low-density amorphous structure of InGaZnO4 at 5.53 grams per cubic centimetre, O atom (bonded to 1 In, 1 Ga and 1 Zn; 3.08 Å from the defect) at interstitial H (charge +1; as a hydroxyl; nearest metals Ga at 2.4 Å, In at 2.7 Å, Ga at 2.8 Å, Zn at 2.9 Å and Ga at 2.9 Å) by HSE06 on r²SCAN geometries (remark: such values missed their lab check; a learned potential made the glass) -> C_Q(¹⁷O) 5.33 MHz